DFT results

When interstitial O in amorphous InGaZnO4 (cooling rate of 3 × 10¹² K/s) (at a site where it rests at charge 0 as a peroxide ion, with O bonded to Ga at 2.04 Å, Zn at 2.13 Å, In at 2.27 Å, and O bonded to In at 2.16 Å, In at 2.20 Å) is calculated with HSE06 (relaxed in HSE06) (remark: a learned potential made the glass; not checked against measurements, and a related check on crystals missed; one site in one model), the (-/2-) level's depth below the conduction band minimum is 1.36 eV and the (-/2-) level relative to the valence band maximum is 1.21 eV.
We ran LAK on r2SCAN geometries on a Ga atom (bonded to 4 O; 3.80 Å from the defect) at interstitial H (charge +1; as a hydroxyl; nearest metals Ga at 2.3 Å, Ga at 2.3 Å, Ga at 2.8 Å, Ga at 2.8 Å and Ga at 3.2 Å) in amorphous Ga2O3 (a-Ga2O3) (remark: such values missed their lab check; a learned potential made the glass) and found that its ⁷¹Ga quadrupolar coupling constant C_Q is 19.8 MHz.
We ran ωB97X-D3(BJ) on gaseous ZnClBr⁺ (doublet, cation of: bromochlorozinc) and found that its Zn–Cl distance is 2.043 Å, its Zn–Br distance is 2.388 Å and its angle subtended at Zn by Br and Cl is 180 deg.
We ran ωB97M-V//PBE0-D3(BJ) on the gas-phase reaction SiMe3(OEt) → SiHMe3 + MeCHO (remark: not checked against measurements) and found that its enthalpy change of the reaction at 298 K is 168.2 kJ/mol, its G(products) − G(reactants) at 298 K and 1 bar is 120 kJ/mol, its G(products) − G(reactants) at 500 K and 1 bar is 85 kJ/mol and its G(products) − G(reactants) at 700 K and 1 bar is 50 kJ/mol.
We ran rev-vdW-DF2 on the reaction Al(dmap)Cl* → Al(dmap)* + Cl* on Al-terminated θ-CuAl2(001) (dmap: 1-dimethylamino-2-propoxide) (remark: the surface itself rearranges; an earlier saddle may be higher) and found that its breaking Al-Cl bond distance at the TS is 3.93 Å, its TS imaginary mode frequency with a frozen slab (absolute value) is 60 cm-1 and its ΔE_ZPE‡ for the forward reaction is -0.01 eV.
We ran DFT-r2SCAN on polar orthorhombic (Pca21) HfO2 with Ce on 12.5% of the cation sites, with the dopants filling adjacent cation planes in turn, normal to the polar phase's a axis (stress-free, Hf28Ce4O64 cell, single domain, axis 1 the long one and 3 along the polarization as counted from fluorite) (remark: not checked against measurements) and found that its stiffness matrix element C11 is 354 GPa, its stiffness matrix element C22 is 389 GPa, its stiffness matrix element C33 is 375 GPa, its stiffness matrix element C23 is 129 GPa, its stiffness matrix element C13 is 108 GPa and its stiffness matrix element C12 is 145 GPa.
When an O atom (neighbours Ga at 1.88 Å (which has 4 O), Zn at 2.04 Å (3 O), In at 2.12 Å (5 O), Zn at 2.15 Å (5 O); 2.56 Å from the defect) at an O vacancy (charge 0; the missing O was bonded to 2 In and 2 Zn; nearest metals In at 1.8 Å, Zn at 2.0 Å, Zn at 2.1 Å, In at 2.4 Å and Zn at 3.2 Å) in amorphous 3:1:1 indium-gallium-zinc oxide is calculated with r2SCAN with a full core hole (remark: such values missed their lab check; a learned potential made the glass), the O K-edge XANES onset shift (same atom, with defect minus without) is -0.79 eV and the O K-edge absorption centroid shift relative to the same atom without the defect is -0.18 eV.
We ran r2SCAN+rVV10//rev-vdW-DF2 on the formation of SiH3* and iPr-amd* from SiH3N(C(CH3)(NCH(CH3)2))(CH(CH3)2)* on the NiSi(111) surface terminated by Ni and Si atoms (iPr-amd: N,N'-diisopropylacetamidinate) (remark: the same calculation in rev-vdW-DF2 missed its lab check) and found that its intrinsic activation energy of the surface step, from the adsorbed reactant is 0.79 eV and its transition-state energy relative to the gas-phase reactant is -0.76 eV.
When a single gas-phase pair of neutral P and Cd atoms (lowest-lying state found, unrestricted orbitals) is calculated with scalar-relativistic r2SCAN, the expectation value of the S² operator with the atoms 0.6 Å apart is 0.75, the expectation value of the S² operator with the atoms 0.7 Å apart is 0.75, the expectation value of the S² operator with the atoms 0.8 Å apart is 0.76, the expectation value of the S² operator with the atoms 0.9 Å apart is 0.76, the expectation value of the S² operator with the atoms 1 Å apart is 0.76 and the expectation value of the S² operator with the atoms 1.1 Å apart is 0.76.
When wurtzite AlN with Ca on 16.7% of the cation sites and Zr on 16.7% of the cation sites ((0001) film at +3% biaxial strain, one quasi-random Al32Ca8Zr8N48 cell, single domain) is calculated with DFT-PBEsol (remark: not checked against measurements), the piezoelectric coefficient e33 is 2.80 C/m2, the piezoelectric coefficient e31 is -0.50 C/m2, the piezoelectric coefficient e15 is -0.14 C/m2 and the effective piezoelectric stress coefficient e31,f of a clamped film is -2.50 C/m2.
We ran r2SCAN-D4//ωB97X-D3(BJ) on the gas-phase EI fragmentation GeHFCl2 + e⁻ → [GeFCl2]⁺ + H + 2e⁻ (remark: not checked against measurements) and found that its E_th (thermochemical, 0 K) is 12.24 eV.
We ran r2SCAN-D4//ωB97X-D3(BJ) on the gas-phase ion-pair formation e⁻ + W(C2H4)(CO)5 → W(C2H4)(CO)4⁻ + CO⁺ + e⁻ (remark: not checked against measurements) and found that its E_th (thermochemical, 0 K) is 13.69 eV.
When the reaction O-Hf(C5H5)(NMe2)2* + H2S → O-Hf(C5H5)(NMe2)(SH)* + HNMe2 (co-reactant's ligand exchange; following O-H* + HfCp(NMe2)3 → O-Hf(C5H5)(NMe2)2* + HNMe2; the grafted Hf is bonded to one O of the surface) on α-cristobalite SiO2(101) with 4.9 single Si-OH groups per nm² (lateral cell area of 1.63 nm²) is calculated with r2SCAN+rVV10 (remark: not checked against measurements), the ΔE_ads before reaction (negative if bound) is -0.45 eV, the E_rxn (separated products vs. separated reactants) is -0.20 eV, the energy change from the separated reactants to the separated products, at the energetically preferred site found is -0.40 eV, the energy of the adsorbed products relative to the separated reactants, before desorption is -0.69 eV and the energy needed to release the adsorbed product into the gas phase is 0.49 eV.
When the reaction O-H* + Ru(tmm)(CO)3 → O-Ru(CO)3(tmm·H)* (Ru(tmm)(CO)3 = tricarbonyl(trimethylenemethane)ruthenium) at a full inhibitor layer of acetic acid (bound by AcOH + OH* → C2H3O2* + H2O; 5.7 per nm²), less one molecule per cell, on wurtzite-type CoO(0001) surface with a bridging OH coverage of 5.7 nm⁻² (model of the native oxide of Co) (surface cell area 1.40 nm², p = 10 Pa) is calculated with transition-state theory on rev-vdW-DF2//r2SCAN+rVV10 (remark: not checked against measurements; a higher saddle may lie on the way; an unconfirmed saddle; other bonds change too; this method nearly closes the oxide's gap; with estimated vibrations), the log10 of net reaction events per site per second at 150 °C, disregarding competing reactions is -13.5, the log10 of net reaction events per site per second at 250 °C, disregarding competing reactions is -11.1 and the log10 of net reaction events per site per second at 350 °C, disregarding competing reactions is -9.5.
We ran detailed balance with unit sticking on rev-vdW-DF2 on RuCp2 adsorbed on Ru(10-11) (remark: this method missed its lab check on binding energies) and found that its log₁₀ of the desorption rate coefficient in s⁻¹ at 200 °C is 2.2, its log₁₀ of the desorption rate coefficient in s⁻¹ at 300 °C is 4.6 and its log₁₀ of the desorption rate coefficient in s⁻¹ at 400 °C is 6.3.
We ran HSE06 on r2SCAN geometries on the coherent twin interface on the (111) plane in cubic gallium phosphide (GaP) (F-43m) (ortho-twin) (remark: not checked against measurements) and found that its planar fault energy is 17.5 mJ/m².
When a freestanding (0001)-oriented α-Al2O3 (corundum structure, R-3c) film 7 cation layers thick (indexed on a 4.8 × 4.8 × 13.0 Å cell, 2×2 cell, bare, doped with 1 Y for Al per 78 Å² cell, dopants in the outermost cation layer) is calculated with r2SCAN+rVV10 (remark: this method missed its lab check), the energy of segregation from the film centre (negative if exothermic) is -2.098 eV per Y.
When the gas-phase dissociative ionization e⁻ + AlF3(NHMe2) → AlF2(NHMe2) + F⁺ + 2 e⁻ is calculated with ωB97M-V//ωB97X-D3(BJ) (remark: not checked against measurements), the E_th (thermochemical, 0 K) is 24.69 eV.
When an unsupported 1.05-nm-thick nanosheet with (110) faces, made of cubic rhodium aluminide (RhAl) (Pm-3m) (5 layers of atoms, upper face decorated with ordered oxygen adatoms (8 nm⁻²), J ∥ [001], T = 300 K) is calculated with RPBE on rescaled r2SCAN geometries (remark: not checked against measurements), the ballistic conductance normalised to width is 8.27 G₀/nm, the ballistic conductance per unit cross-sectional area is 0.601 ×10¹⁵ S/m², the specific ballistic conductance (G/A) divided by its bulk value is 1.25, the σ/σ_bulk (same constant τ) is 0.860 and the ballistic conductance ratio G/G_clean (same crystallographic direction) is 0.918.
When gaseous ScS (name: scandium monosulfide) is calculated with CCSD(T)//ωB97X-D3(BJ) (remark: not checked against measurements), the vertical ionisation energy (VIE) is 6.58 eV, the IE_ad is 6.62 eV, the VEA is 1.67 eV, the adiabatic electron affinity is 1.76 eV and the E(neutral) − E(anion) at the anion's equilibrium geometry is 1.75 eV.
When cyclo[CH(O)CH2CH2CHCHCH2CH2CH]* + O* → cyclo[CCH2CH2CH(O)CHCH2CH2CH]* + OH* on Rh(211) is calculated with harmonic transition-state theory on r2SCAN+rVV10//rev-vdW-DF2 (remark: the same calculation in rev-vdW-DF2 missed its lab check on barriers; the slab's lower magnetic state isn't used), the log10 k_fwd (s⁻¹ per site, unit coverages) at 200 °C is -0.3, the log10 k_fwd (s⁻¹ per site, unit coverages) at 300 °C is 2.1, the log10 k_fwd (s⁻¹ per site, unit coverages) at 400 °C is 3.7 and the log10 of the reverse reaction rate per site in s⁻¹ at unit coverages and 300 °C is -1.0.
We ran rev-vdW-DF2//r2SCAN+rVV10 on the etch step (*Si)SiCl3 + Cl(g) → *Si• + SiCl4(g) (Cl• breaking the last Si-Si back bond; once the site has reacted with 2 HCl) on (111) surface of silicon with one H atop every top-layer Si atom (A = 1.15 nm² per surface cell) (remark: r2SCAN+rVV10 missed its lab check on barriers; a barrierless path may exist; its electronic state is in doubt; semilocal DFT tends to lower or remove radicals' barriers; the path was followed in a higher electronic state) and found that its activation energy E_a, referenced to the adsorbed state is 0.20 eV, its E_a,rev (from the adsorbed products) is 2.72 eV and its overall barrier including desorption (largest rise from any state to a later one) is 0.33 eV.
When Ta_6 on α-Al2O3(0001) with 15.3 μ-OH per nm² (hydroxylated surface) (most stable cluster geometry obtained, surface reaction not included) is calculated with HSE06+D3(BJ)//r2SCAN+rVV10 (remark: the same calculation in r2SCAN+rVV10 missed its lab check; rests on an intact structure that is metastable against reacting with the surface), the energy per atom to break the cluster up completely into isolated adatoms on the surface is 3.46 eV, the binding energy per atom relative to free atoms (positive = bound) is 5.03 eV and the E_4 + E_2 − E_N (adsorbed clusters, N the total number of atoms) is 6.37 eV.
We ran rev-vdW-DF2 on the surface reaction CH3N(CH2)CH3* + O* ⟶ CH3N(CH)CH3* + OH* on the W(110) slab and found that its breaking C-H bond distance at the TS is 1.55 Å, its r(H···O) of the newly forming bond in the transition structure is 1.23 Å, its TS imaginary mode frequency with a frozen slab (absolute value) is 1413 cm-1, its net adsorbate charge at the transition state from Bader analysis is -1.47 e and its ΔE_ZPE‡ for the forward reaction is -0.14 eV.